DFT-PBE run on rhombohedral AlFe2BiO6 (R3), neutral Al vacancy, 40-site supercell finished: net spin magnetization integrated over the cell = 3 Bohr magnetons, largest local spin magnetic moment μ_spin = 3.498 Bohr magnetons
DFT-PBE run on (11-20) rhombohedral potassium lutetium sulfide surface (R-3m), 6.0 Å thin film finished: surface energy = 0.7 J/m^2